Calculated properties

According to DD-r²SCANH, ordered Mg0.5Cd0.5CN2 (R-3m) has a theoretical smallest direct gap of 5.551 eV.
At the r2SCAN meta-GGA level, PoSe3 (Im-3m) ((001) biaxial strain, ε = +0.75%) shows a theoretical bandgap of 0.00 eV.
According to PET-OMat-S (machine-learned potential), Nb3WC2N2 (P3m1) has an atomic volume of 10.9 Å^3/atom.
At the HSE06 hybrid DFT level, Cs2NiTeO6 (P-3m1) shows an atomic volume of 18.6 Å^3/atom.
According to r²SCAN-L, PdNi3GeSi3 (R3) has an electronic density of states near the Fermi level (within about 0.2 eV) of 0.386 states/eV per atom.
According to DFT (PBEsol), HfV2C2 (R-3m) (-3% uniaxial strain along [11-20]) has an electronic density of states near the Fermi level (within about 0.2 eV) of 0.379 states/eV per atom, a strain energy per atom of 12.43 meV atom⁻¹ and an axial stress under uniaxial loading (tensile positive) of -12.05 GPa.
According to DFT (PBEsol), Ca2CoZnO2S2 (P3m1) has a maximum local spin moment of 2.123 μB.
According to MACE-MPA-0 (machine-learned potential), IrCo4Pt2 (R3m) (remark: without LO-TO splitting) has a highest-frequency Γ mode without LO–TO splitting of 254 1/cm.